First-principles data

With LC-ωPBE, we obtain for Gd2Bi2S3O3 (space group Cm) a maximum local spin moment of 6.809 μB. Calculations on the (11-20) surface of SrCa2Mg2Ga2 (space group R-3m) (12.1 Å film) with BEEF-vdW yield a vacuum work function of 3.49 eV. Calculations on a bismuth-on-selenium substitution (Bi(Se)) in La2OSeF2 (space group R-3m) (16.7% Bi) with r²SCAN yield a total spin moment per cell of 1 μB and a maximum local spin moment of 0.491 μB. Calculations on a neutral phosphorus vacancy (V(P)) (site 1 of 3) in ordered In0.875Ga0.125P0.375As0.625 (space group P1) (32-atom cell, from the pure elements) with r²SCAN yield a formation energy E_f of 2.81 eV.